DFT results

[r2SCAN meta-GGA] beta-Si3N4 (space group P63/m), Al on Si's site next to C on Si's site, charge 0, C1 symmetry, local vibrational mode: the highest of 3: share of the mode's kinetic energy (on the defect's C) = 0.64, share of the mode's kinetic energy (on an N 1.36 Å from the defect's C) = 0.23, share of the mode's kinetic energy (on an N 1.39 Å from the defect's C) = 0.04, share of the mode's kinetic energy (on an N 1.41 Å from the defect's C) = 0.02, angle of the motion from the c axis (for the defect's C) = 42 degrees
[r2SCAN meta-GGA] α-quartz SiO2, complex formed by B at the Si position and the O vacancy (BSi–VO), charge +1, C1 symmetry, local vibrational mode: the 3rd highest of 4, in a phonon gap: share of the mode's kinetic energy (on an O 1.37 Å from the defect's B, the higher in share of 2 such) = 0.27, share of the mode's kinetic energy (on a nearby Si, the highest in share of 3 such) = 0.26, share of the mode's kinetic energy (on the defect's B) = 0.16, share of the mode's kinetic energy (on a nearby Si, the 2nd highest in share of 3 such) = 0.10, share of the mode's kinetic energy (on an O 1.36 Å from the defect's B) = 0.07, share of the mode's kinetic energy (on an O 1.37 Å from the defect's B, the lower in share of 2 such) = 0.06
[r2SCAN meta-GGA] Si-I, complex formed by an interstitial O atom and an interstitial O atom (O(i)–O(i)), charge 0, Cs symmetry, local vibrational mode: the 3rd highest of 4: share of the mode's kinetic energy (on a Si 1.62 Å from the defect's O) = 0.36, share of the mode's kinetic energy (on a Si 1.64 Å from the defect's O) = 0.22, share of the mode's kinetic energy (on one of the defect's two O) = 0.15, share of the mode's kinetic energy (on the other of the defect's two O) = 0.14, share of the mode's kinetic energy (on a Si 1.65 Å from the defect's O) = 0.12
[r2SCAN meta-GGA] 4H-SiC (space group P63mc), Si on C's site next to interstitial O, 4H polytype, charge +2, C1 symmetry, local vibrational mode: the 2nd highest of 5, mostly of atoms other than the defect's O and Si, in a phonon gap: share of the mode's kinetic energy (on a C 2.04 Å from the defect's Si) = 0.44, share of the mode's kinetic energy (on a C 2.32 Å from the defect's Si) = 0.05, share of the mode's kinetic energy (on a Si 1.72 Å from the defect's O) = 0.05, share of the mode's kinetic energy (on the defect's Si) = 0.05, share of the mode's kinetic energy (on the defect's O) = 0.03, share of the mode's kinetic energy (on a Si 2.10 Å from the defect's Si) = 0.03